{"compound": "amorphous InGaZnO₄ (a-InGaZnO₄)", "system": "Zn atom (neighbours O at 1.89, 1.94, 1.95 and 1.99 Å; nearest metal Zn at 2.90 Å; 2.52 Å from the defect) at interstitial H (charge +1; as a hydroxyl; nearest metals In at 2.4 Å, Zn at 2.5 Å, Zn at 2.6 Å, In at 2.6 Å and Ga at 2.7 Å)", "method": "LAK on r2SCAN geometries", "remark": "such values missed their lab check; a learned potential made the glass; the sign means little, as η is near 1", "⁶⁷Zn quadrupole coupling C_Q (eQV_zz/h) [MHz]": -17.0, "EFG asymmetry parameter η": 0.90}